Simulation summary

Crystal	Symmetry	Method	Result
Rb3Ca2PbBr9	P-3m1	r2SCAN+SOC	spin splitting ΔEVB 0.00 meV; valence-band spin-splitting constant 0.00 eV Å; conduction band spin-splitting energy 0.00 meV; conduction band spin splitting parameter αc 0.00 eV Å
SnZn₂GeN₄	No. 82	r2SCAN+SOC	spin splitting ΔEVB 0.00 meV; valence-band spin-splitting constant 0.09 eV Å; conduction band spin-splitting energy 0.00 meV